DFT results

crystal; space group; functional; result
HZO; I4₁md; r²SCAN; "principal component of the electric field gradient at the hafnium site 15.2 ×10²¹ V/m²; EFG asymmetry (Hf) 0.94; size of the Hf NMR quadrupolar coupling C_Q 1236 MHz; highest-frequency Hf NQR line 240 MHz; principal component of the electric field gradient at the zirconium site 7.47 ×10²¹ V/m²; EFG asymmetry (Zr) 0.58"
Zr6IrGa2; P-62m; r²SCAN; "principal component of the electric field gradient at the gallium site 10.1 ×10²¹ V/m²; EFG asymmetry (Ga) 0.00; size of the Ga NMR quadrupolar coupling C_Q 41.7 MHz; highest-frequency Ga NQR line 20.8 MHz"
Cs₂Sc₂Sb₂S; I4/mmm; r²SCAN+rVV10; "principal component of the electric field gradient at the cesium site -3.08 ×10²¹ V/m²; EFG asymmetry (Cs) 0.00; size of the Cs NMR quadrupolar coupling C_Q 0.255 MHz; highest-frequency Cs NQR line 0.055 MHz; principal component of the electric field gradient at the scandium site -3.53 ×10²¹ V/m²; EFG asymmetry (Sc) 0.92"
CrTi₂Te₆; C2/m; r²SCAN+rVV10; "principal component of the electric field gradient at the chromium site 1.95 ×10²¹ V/m²; EFG asymmetry (Cr) 0.98; size of the Cr NMR quadrupolar coupling C_Q 7.06 MHz; highest-frequency Cr NQR line 4.05 MHz; principal component of the electric field gradient at the titanium site -2.53 ×10²¹ V/m²; EFG asymmetry (Ti) 0.03"
Cu2SnTe2; C2/c; r²SCAN+rVV10; "principal component of the electric field gradient at the copper site 5.91 ×10²¹ V/m²; EFG asymmetry (Cu) 0.45; size of the Cu NMR quadrupolar coupling C_Q 31.4 MHz; highest-frequency Cu NQR line 16.2 MHz; principal component of the electric field gradient at the tin site -6.61 ×10²¹ V/m²; EFG asymmetry (Sn) 0.44"
MgTi2Pd9; P4/mmm; r²SCAN; "principal component of the electric field gradient at the magnesium site 0.25 ×10²¹ V/m²; EFG asymmetry (Mg) 0.00; size of the Mg NMR quadrupolar coupling C_Q 1.22 MHz; highest-frequency Mg NQR line 0.367 MHz; principal component of the electric field gradient at the titanium site -0.04 ×10²¹ V/m²"
Ba₄PdSn; C2/c; r²SCAN; "principal component of the electric field gradient at the palladium site 7.18 ×10²¹ V/m²; EFG asymmetry (Pd) 0.80; size of the Pd NMR quadrupolar coupling C_Q 115 MHz; highest-frequency Pd NQR line 31.3 MHz; principal component of the electric field gradient at the tin site 7.77 ×10²¹ V/m²; EFG asymmetry (Sn) 0.45"
LaAg₅Te₄; Immm; r²SCAN+rVV10; "principal component of the electric field gradient at the lanthanum site 2.41 ×10²¹ V/m²; EFG asymmetry (La) 0.69; size of the La NMR quadrupolar coupling C_Q 12.0 MHz; highest-frequency La NQR line 2.45 MHz"
LiTl₃Ce₂Se₆; C2/m; r²SCAN+rVV10; "principal component of the electric field gradient at the lithium site -0.02 ×10²¹ V/m²; EFG asymmetry (Li) 0.80; size of the Li NMR quadrupolar coupling C_Q 0.019 MHz; highest-frequency Li NQR line 0.010 MHz"
Cd₂(SO₄)(OH)₂; C2/c; r²SCAN; "principal component of the electric field gradient at the sulfur site -0.91 ×10²¹ V/m²; EFG asymmetry (S) 0.71; size of the S NMR quadrupolar coupling C_Q 1.52 MHz; highest-frequency S NQR line 0.822 MHz"
Sr2RhIrIn4; Amm2; r²SCAN; "principal component of the electric field gradient at the rhodium site 6.03 ×10²¹ V/m²; EFG asymmetry (Rh) 0.28"
La₄RhAsTe₂; P2/m; r²SCAN+rVV10; "principal component of the electric field gradient at the rhodium site 16.3 ×10²¹ V/m²; EFG asymmetry (Rh) 0.18; principal component of the electric field gradient at the arsenic site -4.31 ×10²¹ V/m²; EFG asymmetry (As) 0.39; size of the As NMR quadrupolar coupling C_Q 32.4 MHz; highest-frequency As NQR line 16.6 MHz"
MgPt4Cu3; Pmma; r²SCAN; "principal component of the electric field gradient at the magnesium site -0.33 ×10²¹ V/m²; EFG asymmetry (Mg) 0.33; size of the Mg NMR quadrupolar coupling C_Q 1.60 MHz; highest-frequency Mg NQR line 0.471 MHz"
Lu₃Pt₄; R3̄; r²SCAN; "principal component of the electric field gradient at the lutetium site -7.61 ×10²¹ V/m²; EFG asymmetry (Lu) 0.74; size of the Lu NMR quadrupolar coupling C_Q 642 MHz; highest-frequency Lu NQR line 130 MHz"
LiBa₃NbO₆; R3̄c; r²SCAN; "principal component of the electric field gradient at the lithium site -0.104 ×10²¹ V/m²; EFG asymmetry (Li) 0.00; size of the Li NMR quadrupolar coupling C_Q 0.100 MHz; highest-frequency Li NQR line 0.050 MHz; principal component of the electric field gradient at the barium site 11.0 ×10²¹ V/m²; EFG asymmetry (Ba) 0.89"
K₂AcBiTe₄; P2/m; r²SCAN+rVV10; "principal component of the electric field gradient at the bismuth site 5.15 ×10²¹ V/m²; EFG asymmetry (Bi) 0.87; size of the Bi NMR quadrupolar coupling C_Q 52.5 MHz; highest-frequency Bi NQR line 8.19 MHz; principal component of the electric field gradient at the actinium site 6.13 ×10²¹ V/m²; EFG asymmetry (Ac) 0.58"
MgCrRh6; P4/mmm; r²SCAN; "principal component of the electric field gradient at the magnesium site 0.24 ×10²¹ V/m²; EFG asymmetry (Mg) 0.00; size of the Mg NMR quadrupolar coupling C_Q 1.14 MHz; highest-frequency Mg NQR line 0.343 MHz; principal component of the electric field gradient at the chromium site -0.65 ×10²¹ V/m²; EFG asymmetry (Cr) 0.00"
CuFeIBr₃; P1; r²SCAN+U+rVV10; "principal component of the electric field gradient at the iodine site 30.2 ×10²¹ V/m²; EFG asymmetry (I) 0.97; size of the I NMR quadrupolar coupling C_Q 503 MHz; highest-frequency I NQR line 134 MHz"
Ta2Fe3Sn; P63/mmc; r²SCAN; "principal component of the electric field gradient at the tantalum site -9.46 ×10²¹ V/m²; EFG asymmetry (Ta) 0.00; size of the Ta NMR quadrupolar coupling C_Q 725 MHz; highest-frequency Ta NQR line 155 MHz; principal component of the electric field gradient at the iron site -3.54 ×10²¹ V/m²; EFG asymmetry (Fe) 0.92"
Ba4LaPu3O12; C2/m; r²SCAN+U; "principal component of the electric field gradient at the lanthanum site 8.86 ×10²¹ V/m²; EFG asymmetry (La) 0.03; size of the La NMR quadrupolar coupling C_Q 44.1 MHz; highest-frequency La NQR line 9.45 MHz"
BaCuF5; Immm; r²SCAN; "principal component of the electric field gradient at the barium site -12.4 ×10²¹ V/m²; EFG asymmetry (Ba) 0.37; size of the Ba NMR quadrupolar coupling C_Q 70.6 MHz; highest-frequency Ba NQR line 36.1 MHz; principal component of the electric field gradient at the copper site -30.1 ×10²¹ V/m²; EFG asymmetry (Cu) 0.03"
Nb₆TeSe₂; C2/m; r²SCAN+rVV10; "principal component of the electric field gradient at the tellurium site 11.1 ×10²¹ V/m²; EFG asymmetry (Te) 0.35"
K₂HgZn₂Br₆; P1̄; r²SCAN+rVV10; "principal component of the electric field gradient at the potassium site 0.86 ×10²¹ V/m²; EFG asymmetry (K) 0.73; size of the K NMR quadrupolar coupling C_Q 1.25 MHz; highest-frequency K NQR line 0.680 MHz; principal component of the electric field gradient at the zinc site -5.52 ×10²¹ V/m²; EFG asymmetry (Zn) 0.79"
Ga2Al5; C2/c; r²SCAN; "principal component of the electric field gradient at the gallium site -1.14 ×10²¹ V/m²; EFG asymmetry (Ga) 0.95; size of the Ga NMR quadrupolar coupling C_Q 4.70 MHz; highest-frequency Ga NQR line 2.68 MHz"
RbInP₂Se₆; P1̄; r²SCAN+rVV10; "principal component of the electric field gradient at the rubidium site 3.23 ×10²¹ V/m²; EFG asymmetry (Rb) 0.65; size of the Rb NMR quadrupolar coupling C_Q 10.4 MHz; highest-frequency Rb NQR line 5.57 MHz; principal component of the electric field gradient at the indium site 2.37 ×10²¹ V/m²; EFG asymmetry (In) 0.71"
V₂RuGe; Ama2; r²SCAN; "principal component of the electric field gradient at the ruthenium site 5.76 ×10²¹ V/m²; EFG asymmetry (Ru) 0.23; size of the Ru NMR quadrupolar coupling C_Q 64.0 MHz; highest-frequency Ru NQR line 19.0 MHz; principal component of the electric field gradient at the germanium site 2.18 ×10²¹ V/m²; EFG asymmetry (Ge) 0.64"
Rb₂RuTe₃O₁₂; R3̄m; r²SCAN; "principal component of the electric field gradient at the rubidium site 0.58 ×10²¹ V/m²; EFG asymmetry (Rb) 0.00; size of the Rb NMR quadrupolar coupling C_Q 1.86 MHz; highest-frequency Rb NQR line 0.930 MHz; principal component of the electric field gradient at the ruthenium site -15.3 ×10²¹ V/m²; EFG asymmetry (Ru) 0.00"
Sc₃Ag₂In₄; C2/m; r²SCAN; "principal component of the electric field gradient at the silver site 7.27 ×10²¹ V/m²; EFG asymmetry (Ag) 0.14"
Li₂CdSnSe₄; Pna2₁; r²SCAN+rVV10; "principal component of the electric field gradient at the cadmium site -1.38 ×10²¹ V/m²; EFG asymmetry (Cd) 0.60; principal component of the electric field gradient at the tin site 0.96 ×10²¹ V/m²; EFG asymmetry (Sn) 0.86"
Ba₂Mn(OH)₆; P2₁/c; r²SCAN+U; "principal component of the electric field gradient at the barium site 4.90 ×10²¹ V/m²; EFG asymmetry (Ba) 0.71; size of the Ba NMR quadrupolar coupling C_Q 28.0 MHz; highest-frequency Ba NQR line 15.1 MHz; principal component of the electric field gradient at the manganese site 5.60 ×10²¹ V/m²; EFG asymmetry (Mn) 0.40"
Sc₂Cu₂Ge₃; Cmcm; r²SCAN; "principal component of the electric field gradient at the copper site -1.40 ×10²¹ V/m²; EFG asymmetry (Cu) 0.72; size of the Cu NMR quadrupolar coupling C_Q 7.46 MHz; highest-frequency Cu NQR line 4.04 MHz"
BaNiPtGe₂; I4̄m2; r²SCAN; "principal component of the electric field gradient at the barium site -8.17 ×10²¹ V/m²; EFG asymmetry (Ba) 0.00; size of the Ba NMR quadrupolar coupling C_Q 46.6 MHz; highest-frequency Ba NQR line 23.3 MHz; principal component of the electric field gradient at the germanium site 6.58 ×10²¹ V/m²; EFG asymmetry (Ge) 0.10"